According to DFT (PBEsol), rhombohedral YScSe<sub>2</sub> (R3m) has a B<sub>0</sub> of 88 GPa.
At the rMS-RPBEl level, cubic Pb<sub>3</sub>SnO (Pm-3m) (in the Ca<sub>3</sub>SnO lattice) shows a near-Fermi-level density of states (DOS, window half-width ≈ 0.2 eV) of 0.221 states/eV per atom.
At the SevenNet-l3i5 (machine-learned potential) level, ZrSn2O6 (P-31m) shows a C<sub>44</sub> of 111.0 GPa, a VRH Poisson's ratio of 0.300, a longitudinal wave speed c<sub>L</sub> in a polycrystal of 6.884 km/s, a transverse elastic wave velocity in the polycrystal of 3.680 km/s and a Debye temperature from elastic constants of 524.9 K.
At the DFT-LDA level, monoclinic AgCNS (P = 4 GPa) shows a calculated minimum vertical band gap of 1.970 eV.